DFT results

Task: estimate the r²SCAN result for AlH<sub>4</sub>K in P3.
Answer: D<sub>calc</sub> 1.12 g/cm3 and cohesive energy per atom 2.53 eV atom⁻¹
In the lab, AlH4K (phase not stated) shows a density of 1.28 g/cm³ (experimental density, tetragonal).

Task: estimate the anisotropic Eliashberg theory in r2SCAN result for SiTc<sub>2</sub>Ti in Fm-3m.
Answer: r2SCAN superconducting critical temperature from the anisotropic Eliashberg equations 5.6 K

Task: estimate the r2SCAN+rVV10 result for Cl<sub>2</sub>I<sub>3</sub>K in Cmcm.
Answer: D<sub>calc</sub> 3.54 g/cm3 and cohesive energy per atom 2.16 eV atom⁻¹

Q: What does rev-vdW-DF2 give for SnIBr in P21/c?
A: The calculated min. direct gap is 2.20 eV.

Task: estimate the r2SCAN+rVV10 result for BaCdPb in P6<sub>3</sub>/mmc.
Answer: formation enthalpy -0.6 eV atom⁻¹

Task: estimate the r²SCAN result for I<sub>6</sub>Na<sub>2</sub>Pt in Fm-3m.
Answer: total magnetic moment per atom 0.0 μB per atom

Task: estimate the r2SCAN+rVV10 result for BrCY in C2/m.
Answer: cell volume per atom 21 Å³/atom

Task: estimate the r²SCAN result for Ge<sub>4</sub>Ir<sub>2</sub>PaY in Immm.
Answer: D<sub>calc</sub> 10.93 g/cm3, cohesive energy per atom 5.82 eV atom⁻¹ and DOS at E<sub>F</sub> 0.467 per eV per atom